Calculated properties

wurtzite aluminum nitride (P63mc), Hf substitutional on Al next to a B substitutional on Al, charge 0, spin 1/2, about C1 symmetry, nucleus: Al with 4 N at 1.85 to 1.90 Å, 3.26 Å from the atom with the most spin by r2SCAN on HSE06 geometries → ²⁷Al quadrupolar coupling constant 2.42 MHz, Voronoi spin population of the atom 0.013 electrons